DFT results

## antiperovskite Co4N, +2.25% biaxial strain in the (001) plane
r²SCAN results
cell volume per atom: 10.5 A^3/atom